{"compound": "ordered Hf0.5Zr0.5H2S2", "space_group": "C2/m, monoclinic", "method": "RPA@r²SCAN", "remark": "doubtful: the cell and its end members may not have kept one structure", "mixing enthalpy with respect to C2/m HfH2S2 and C2/m ZrH2S2 [meV/atom]": -0.674}